First-principles data

Compound & Theory & Remark & Result \\
\hline
reaction Mo((CH3)3CN)2(N(CH3)2)2* → Mo((CH3)3CN)(N(CH3)2)2* + (CH3)3CN* on Mo(321) & RPBE//rev-vdW-DF2 & no saddle was found on the path & energy barrier of the proposed pathway from the adsorbed reactant 0.60 eV; top of the proposed energy profile, with the gas-phase reactant as the zero of energy -0.15 eV \\
reaction Ti(N(CH3)2)3* → Ti(N(CH3)2)2* + N(CH3)2* on Si-terminated C54-TiSi2(111) & RPBE//rev-vdW-DF2 & no saddle, as the path falls straight to the products & energy barrier of the proposed pathway from the adsorbed reactant 0.33 eV \\
AlHF2* → AlF2* + H* on Ir(111) & RPBE//rev-vdW-DF2 & a bond is so stretched that an adsorbate may be little more than its pieces; no saddle was found on the path & energy barrier of the proposed pathway from the adsorbed reactant 0.20 eV \\